Calculated properties

The reaction O-Zr(NEtMe)3* + H2S → O-Zr(NEtMe)2(SH)* + HNEtMe (co-reactant's ligand exchange; following O-H* + Zr(NEtMe)4 → O-Zr(NEtMe)3* + HNEtMe; the grafted Zr is bonded to one O and one OH of the surface) on α-cristobalite SiO2(101) surface with 4.9 single silanol groups/nm² (1.63 nm² surface cell) was studied in r²SCAN+rVV10, where its zero-point correction to the activation barrier (from an intermediate) equals -0.03 eV, its ZPE contribution to the barrier height measured from the separated reactants equals -0.03 eV, its zero-point correction to the adsorption energy of the unreacted molecule equals 0.07 eV and its zero-point vibrational energy (ZPVE) correction to the energy of reaction, from separated reactants to separated products equals 0.16 eV. Within PBE0-D3(BJ)//ωB97X-D3(BJ), gas-phase ligand exchange between HfI4 and Al(N(CH3)2)3 to form Hf(N(CH3)2)I3 and Al(N(CH3)2)2I (remark: not checked against measurements) is found to have a molar reaction enthalpy ΔrH at T = 298 K of -29.7 kJ mol⁻¹. Within r²SCAN+rVV10, a Si atom (bonded to 2 N and 2 C) of intact adsorbed SiMe2(NMe2)2 on surface-hydroxylated anatase TiO2(001) (4.7 OH_t/nm²) (adsorption density 0.78 nm⁻²) (remark: the real surface's full reconstruction is left out; at best metastable, as a reacted form is lower) is found to have a length of the shortest silicon–nitrogen bond of 1.72 Å, a max. Si-N bond distance of 1.83 Å, a length of the shortest silicon–carbon bond of 1.85 Å, a max. Si-C bond distance of 1.86 Å and a vertical position with respect to the top non-H surface atom prior to adsorption of 2.0 Å. N2 adsorbed at Rh(111) with 2.5 nm⁻² of pre-adsorbed Me-amd (1.57 nm² cell, Me-amd: N,N'-dimethylacetamidinate) was studied in rev-vdW-DF2, where its sum of net atomic Bader charges over the adsorbate equals -0.29 e, its adsorption-induced work function shift Δφ equals 0.11 eV and its largest harmonic frequency of the adsorbed species equals 2084 cm-1. a free-standing (010) film of 6 cation layers cut from polar orthorhombic (Pca21) Hf0.5Zr0.5O2 (polar axis c, Hf and Zr in alternate planes, with 1 H2O taken up on each face per 27 Å² cell) was studied in r²SCAN+rVV10 (remark: this method missed its lab check; the bare film is only metastable), where its E_ads per H2O on the clean slab (negative if exothermic) equals -2.040 eV. Within HSE06 ΔSCF on r²SCAN geometries, the V(O)-V(O) complex in rhombohedral AlLaO3 (charge 0, atom: Al with 4 O at 1.90 to 1.91 Å, 1.9 Å from the defect) (remark: such values missed their lab check, which had only other elements) is found to have an Al 2p BE shift vs. pristine crystal of -1.01 eV. Si3H8* dissociating into SiH3SiH2SiH2* and H* on Ni/Si-terminated NiSi (111) precovered with 1.9 1-dimethylamino-2-propoxide per square nanometre (1.54 nm² cell, dmap: 1-dimethylamino-2-propoxide) was studied in RPBE//rev-vdW-DF2 (remark: an adsorbed state may be short-lived; it may split as it lands; the layer has a lower arrangement that the search missed; getting through the layer probably has a higher barrier; no saddle, as the path falls straight to the products; the reactant is unbound in this method, so this means little), where its activation energy along the proposed path, from the adsorbed reactant equals 0.36 eV. a single Fe adatom on Ta(110) was studied in r²SCAN+rVV10 (remark: this method missed its lab check on barriers; functionals disagree on its spin), where its hopping barrier along the easiest diffusion direction equals 0.419 eV. the gas-phase dissociative electron attachment e⁻ + BH(iPr)2 → B(iPr)2 + H⁻ was studied in CCSD(T)//ωB97X-D3(BJ) (remark: not checked against measurements), where its 0 K thermochemical limit for the reaction equals 3.70 eV. The As(Si)-S(Si) complex in diamond cubic Si (Fd-3m, cubic) (energetically preferred configuration in each charge state) was studied in HSE, where its defect relaxation volume for q = 0 equals 2.1 Å3, its strain derivative of the formation energy in charge state 0 under tensile biaxial strain in the (001) plane equals -16 meV/%, its strain derivative of the defect formation energy for uniaxial stress along [110] (tensile strain positive), charge state 0, minimum over defect orientations equals -49 meV/% and its rate of change of the formation energy with uniaxial-stress tensile strain along [110], q = 0, highest value over orientations equals 34 meV/%. Within r²SCAN on r²SCAN+rVV10 geometries, MoS2 (2H polytype, P63/mmc) containing 5.8×10²⁰ N atoms per cm³ on 1.56% of its S lattice sites (layered crystal in bulk form, neutral dopant superlattice, r2SCAN+rVV10 cell parameters of the undoped host, SOC excluded) (remark: not checked against measurements) is found to have an EV(doped) − EV(undoped) with the host cores aligned of 0.130 eV, an unfolded spectral weight of the valence band maximum of 84 %, a nitrogen character of the valence band edge of 4.2 %, a host-core-aligned shift of the conduction band minimum (CBM) with doping of 0.044 eV, a spectral weight retained by the conduction band edge of 95 % and a N character at the bottom of the conduction band of 0.1 %. Within r²SCAN, C bound to a monovacancy in Re (P6_3/mmc, hexagonal) (nearest neighbors of C: 5 Re) is found to have a Bader charge on C of -1.15 e and a C Bader volume of 9.2 Å3. An O atom (bonded to 2 Ga and 1 Zn; 2.96 Å from the defect) at an O vacancy with one H 2.4 Å away (charge -1; as H on metal; the missing O was bonded to 1 Ga and 2 Zn; the metals nearest to the vacant site are Ga at 1.4 Å, Zn at 1.6 Å, Zn at 1.7 Å, Ga at 3.3 Å and Ga at 3.4 Å) in amorphous gallium-zinc oxide (1:1 Ga:Zn) was studied in r²SCAN (remark: not checked against measurements; a learned potential made the glass; metals trap two of the electrons; without the cell's charged background, about 0.2 eV higher per unit of positive charge; with the core hole its sign may differ), where its initial-state O 1s core-level binding energy shift relative to the O average in the defect-free film equals 0.40 eV and its initial-state O 1s core-level binding energy shift relative to the same atom in the defect-free structure equals -0.11 eV. Within G0W0@ωB97X-D3(BJ)//ωB97X-D3(BJ), gaseous WH5 (name: tungsten pentahydride) (remark: not checked against measurements) is found to have an electron binding energy of occupied level 1, numbered downward from the highest with degenerate levels taken together of 8.7 eV, an electron binding energy of occupied level 2, numbered downward from the highest with degenerate levels taken together of 10.9 eV, an electron binding energy of occupied level 3, numbered downward from the highest with degenerate levels taken together of 11.6 eV, an electron binding energy of occupied level 4, numbered downward from the highest with degenerate levels taken together of 11.8 eV, an electron binding energy of occupied level 5, numbered downward from the highest with degenerate levels taken together of 12.2 eV and an electron binding energy of occupied level 6, numbered downward from the highest with degenerate levels taken together of 14.1 eV. The point defect Os(Ga) in zinc blende GaP (F-43m, cubic) (spin-polarized, total moment 1 μB at charge state 0 and 2 μB at charge state -1) was studied in HSE (remark: the spin is unsure), where its (0/−1) thermodynamic transition level above the valence band edge equals 1.52 eV and its (0/−1) thermodynamic transition level below the conduction band edge equals 0.74 eV. Within r²SCAN, an O atom (bonded to 2 In and 1 Ga; to 3 In and 1 Ga without the defect; 2.90 Å from the defect) at an O vacancy holding two H (charge +2; as one H on metal and a hydroxyl; the missing O was bonded to 3 In; nearest metals In at 2.1 Å, In at 2.1 Å, In at 2.2 Å, In at 3.0 Å and In at 3.5 Å) in amorphous In-Ga-Zn oxide (In:Ga:Zn = 4:1:1) (remark: not checked against measurements; a learned potential made the glass; the structure isn't a minimum in HSE06; without the cell's charged background, about 0.2 eV higher per unit of positive charge; with the core hole its sign may differ) is found to have an initial-state O 1s core-level binding energy shift relative to the O average in the defect-free film of 0.57 eV and an initial-state O 1s core-level binding energy shift relative to the same atom in the defect-free structure of 0.06 eV. gaseous PbC9H25NOSi2 in the saturated vapor over solid Pb2(hmds)2(OiPr)2 (molecular solid crystallizing in P-1, primitive cell containing 1 formula unit) was studied in r²SCAN-D4//rev-vdW-DF2 (remark: the same calculation in rev-vdW-DF2 missed its lab check on differences between like compounds; melting and decomposition are ignored; this method overstates metal-organics' vapor pressures, on average over tenfold), where its molar fraction at a saturation vapour pressure of 1 Torr equals 0.0025. Within LAK on r²SCAN geometries, β-Ga2O3 (C2/m) with Ti on 1.67% of the Ga sites (6.3×10²⁰ cm⁻³) (periodic array of neutral dopants, site beside 6 O, at the undoped r2SCAN lattice, no spin-orbit coupling) (remark: the same calculation in HSE06 missed its lab check; dopant states pin the Fermi level, so the carrier count is an estimate) is found to have a computed dopant-induced band-gap change ΔEg between host-derived band edges of 0.055 eV. Within GGA-PBEsol, bcc W Σ3 (112)[1-10] symmetric tilt grain boundary containing Mg solute (0.74 nm² per solute atom) (remark: only its sign in r2SCAN was checked against measurements) is found to have a change in Griffith work of interfacial separation per solute atom (Rice-Wang, negative if embrittling), solute at the energetically preferred site on either fracture surface of -2.15 eV. Within DFT-LDA, single-layer HfOI2 with the NbOI2-type structure (PE phase, fixed FE cell) (remark: not checked against measurements; it has no polar well) is found to have a ΔE relative to the polar phase of 0.0 meV per 8-atom cell. Within PBEsol ΔSCF on r²SCAN+rVV10 geometries, a Ru atom (bonded to 4 O, and to O of the surface) of intact adsorbed RuO4 on clean (001)-oriented monoclinic HfO2 surface (adsorption density 0.95 nm⁻²) (remark: not checked against measurements; the surface is metastable, as it has a lower form; a bond of the surface opens; less sure, as electrons probably drifted into a level that the hole pulls down; less sure for a transition metal in a compound) is found to have a XPS chemical shift of Ru 3d5/2 vs. Ru bonded to 4 O in RuO4(g) of -4.20 eV. An O atom (of a hydroxyl; neighbours Ga at 1.90 Å (which has 4 O), Zn at 1.97 Å (4 O); H at 1.032 Å; 1.03 Å from the defect) at interstitial H (charge +1; as a hydroxyl; nearest metals Ga at 2.3 Å, Zn at 2.3 Å, Ga at 2.7 Å, Ga at 3.0 Å and Ga at 3.6 Å) in amorphous gallium-zinc oxide (5:1 Ga:Zn) (1 eV broadening, energies calibrated against the measured ZnO peak) was studied in LAK with a full core hole on r²SCAN geometries (remark: such values missed their lab check; a learned potential made the glass), where its rising-edge energy at 0.25 Mb in the O K-edge absorption spectrum equals 533.38 eV, its intensity-weighted mean energy of the O K-edge absorption (528–548 eV) equals 539.70 eV, its oxygen K-edge absorption peak energy (1st of 4 peaks) equals 535.3 eV, its energy of the 2nd of 4 peaks in the O K-edge XANES equals 537.9 eV, its E_peak (O K-edge absorption, peak 3 of 4) equals 540.4 eV and its energy of the 4th of 4 peaks in the oxygen K-edge X-ray absorption spectrum equals 546.3 eV. Zr migration by the vacancy mechanism in Ti3SiC2 (P63/mmc) (on Si's site, paired with a vacancy of Si) was studied in RPBE on r²SCAN geometries (remark: not checked against measurements), where its solute–vacancy binding energy (positive = attractive) equals -0.06 eV. Within transition-state theory on RPBE//r²SCAN+rVV10, the reaction N2H4(g) + H* → N2H3* + H2(g) (exchange with a surface group; the molecule's H atom bonds to the surface group's H atom, and the rest of the molecule stays on the surface) at a surface Ga atom on otherwise clean GaN(10-10) (1.32 nm² cell) (remark: not checked against measurements) is found to have a log10 of the gas-surface reaction rate in s⁻¹ per free site at a reactant gas pressure of 1 Torr and 700 °C of -1.8, a log10 of the gas-surface reaction rate in s⁻¹ per free site at a reactant gas pressure of 1 Torr and 900 °C of -1.2, a log10 of the gas-surface reaction rate in s⁻¹ per free site at a reactant gas pressure of 1 Torr and 1100 °C of -0.8, a log k (base 10, s⁻¹) referenced to the adsorbed state, T = 700 °C of 4.6, a log k (base 10, s⁻¹) referenced to the adsorbed state, T = 900 °C of 6.1 and a log k (base 10, s⁻¹) referenced to the adsorbed state, T = 1100 °C of 7.2. Within binary-encounter-Bethe (BEB) theory on G0W0 levels//ωB97X-D3(BJ), gaseous SeHPh (name: hydrido(phenyl)selenium) (remark: this method missed its lab check) is found to have a peak electron-impact total ionization cross section (TICS) of 18.8 Å². A Ga atom (bonded to 4 O; 3.33 Å from the defect) at an O vacancy holding one H (charge -1; as H on metal; the missing O was bonded to 3 In and 1 Ga; nearest metals In at 1.6 Å, Ga at 1.7 Å, In at 2.4 Å, In at 2.4 Å and Ga at 3.6 Å) in amorphous indium-gallium oxide (1:1 In:Ga) was studied in LAK on r²SCAN geometries (remark: such values missed their lab check; a learned potential made the glass; metals trap two of the electrons, and in HSE06 such forms are almost never as stable as charge +1), where its ⁷¹Ga quadrupole coupling constant (C_Q) equals 19.4 MHz. Within HSE, the point defect P(Se) in 2H-WSe2 (spin-polarized, total moment 1 μB at charge state 0 and 0 μB at charge state -1) (remark: such energies were too low in their lab check) is found to have a vertical photoluminescence energy for electron capture at charge 0 of 1.28 eV, a vertical defect-to-conduction-band transition energy, initial charge -1 of 1.34 eV, a vertical PL energy, valence band hole captured by the defect at q = -1 of 0.10 eV and a vertical optical transition energy for hole ionization at q = 0 of 0.16 eV. Within HSE06 on r²SCAN geometries, an O atom (bonded to 2 In and 1 Ga at 1.79 to 2.11 Å) in amorphous mixed oxide of indium, gallium and zinc in the atomic proportions 2:3:1 (pristine, quenched model 8) (remark: such values missed their lab check; a learned potential made the glass) is found to have an oxygen-17 quadrupolar coupling C_Q of 5.92 MHz. Within HSE, the point defect Li(Al) in w-AlN (spin-polarized, total moment 1 μB at charge state -1 and 0 μB at charge state -2) (remark: such values missed their lab check) is found to have a PL FWHM (0 K, electron capture, initial charge -1) of 0.62 eV and a photoluminescence linewidth at 0 K for recombination of a valence-band hole with the defect in charge state -2 of 0.48 eV. The point defect Mg(Bi) in BiSbTe3 (P2/m, monoclinic) (chemically ordered alloy) was studied in DD-RSH-CAM + a hydrogenic model with r²SCAN's band mass (remark: an unsure finite-size correction; spin-orbit coupling matters here, and is left out; this method missed its lab check), where its (0/−1) thermodynamic transition level above the valence band edge equals 0.00 eV and its (0/−1) thermodynamic transition level below the conduction band edge equals 0.47 eV. Within B3LYP-D4/C-PCM, the first transition state in the aqueous cleavage of the Si-O bond of Si(CH3)(OH)2-OSiH3 (a cluster model of a low-k organosilicate) by acid hydrolysis with H3O⁺ (1 further explicit water, etchant at 1 mol/L, associative path; at this point: Si-O forms and H transfer) is found to have an interatomic distance r(Si-O) for the bond to the departing group of 1.795 Å, a modulus of the imaginary frequency ωi of 134 cm-1, a length of the partially formed Si-O bond of 2.309 Å and an attack angle relative to the bond to the leaving group of 172 °. Within r²SCAN, an O atom (bonded to 2 Ga and 2 Zn; 3.66 Å from the defect) at an O vacancy (charge 0; the missing O was bonded to 1 Ga and 3 Zn; nearest metals Zn at 1.5 Å, Ga at 2.2 Å, Zn at 2.4 Å, Zn at 2.6 Å and Ga at 3.1 Å) in amorphous mixed oxide of indium, gallium and zinc in the atomic proportions 1:3:6 (remark: not checked against measurements; a learned potential made the glass; it may ionize in a larger cell; with the core hole its sign may differ) is found to have an initial-state O 1s core-level binding energy shift relative to the O average in the defect-free film of 0.42 eV and an initial-state O 1s core-level binding energy shift relative to the same atom in the defect-free structure of -0.07 eV.